DFT results

MACE-MPA-0 (machine-learned potential) run on EuMgSb [I4/mmm] finished: lowest optical-branch frequency at the BZ center (negative for an imaginary mode) = 54.58 cm-1
PBEsol run on PtNi2CuTi4 [P4mm] (remark: without LO-TO splitting) finished: top zone-centre optical mode = 273 cm-1
WC run on RuPt3 [Pm-3m] finished: average DOS within approximately ±0.2 eV of the Fermi level = 1.504 states/eV per atom, average band velocity magnitude at EF = 3.364 10⁵ m/s, arithmetic mean of the Voigt and Reuss shear moduli = 118.6 GPa, E_Hill = 315.1 GPa, C11 = 414.7 GPa, C12 = 251.2 GPa
MACE-MPA-0 (machine-learned potential) run on NiCo2 [Fd-3m] finished: arithmetic mean of the Voigt and Reuss shear moduli = 81.91 GPa, E_Hill = 217.6 GPa, C11 = 295.8 GPa, C12 = 169.0 GPa, C44 = 97.24 GPa, Hill-averaged Poisson ratio = 0.328
r2SCAN run on TlCdSbBr6 [P312] finished: lowest optical-branch frequency at the BZ center (negative for an imaginary mode) = 19.11 cm-1
SOGGA run on ZrGe [P63/mmc], started as wurtzite finished: ΔHf = -0.33 eV/atom
revTPSS run on TiCr5Al2 [P-4m2] finished: average DOS within approximately ±0.2 eV of the Fermi level = 0.746 states/eV per atom
PET-OMat-S (machine-learned potential) run on Nb5VCoAg [Pmm2] finished: bulk elastic modulus = 169 GPa